Calculated properties

With HSE, we obtain for S on O's site next to Zn on Ga's site in beta-Ga2O3 (C2/m) (charge 0, spin 1/2, on the Ga site with 4 O at a mean 1.84 Å and the O site with 3 Ga at a mean 1.91 Å, about Cs symmetry, nucleus: Ga with 4 O at 1.83 to 1.88 Å, 3.21 Å from the atom with the most spin, mean of 2 alike) (remark: this charge is never the stable one) a C_Q(⁶⁹Ga) of 17.1 MHz, a quadrupolar asymmetry parameter η_Q of 0.23, a site spin magnetisation (Voronoi-cell integration) of 0.001 electrons, a PAW-sphere s spin population of the atom of -0.001 electrons and a l = 1 component of the spin population in the atom's PAW sphere of -0.002 electrons.

With HSE, we obtain for the Mn–F complex (MnGa–FN) in gallium nitride (charge +1, spin 5/2, about Cs symmetry, nucleus: Ga with 4 N at 1.90 to 1.97 Å, 3.2 Å from the atom with the most spin, mean of 2 alike) (remark: the sign means little, as η is near 1) a C_Q(⁶⁹Ga) of 11.7 MHz and a quadrupolar asymmetry parameter η_Q of 0.93.